ZnBe(CN$_2$)$_2$ (#24) / r2SCAN / volume per atom 11 Å^3/atom
Fe$_4$GaGe (#189) / r2SCAN / calculated density 6.57 g/cm^3 / cohesive energy 4.12 eV per atom / density of states at the Fermi level 0.507 per eV per atom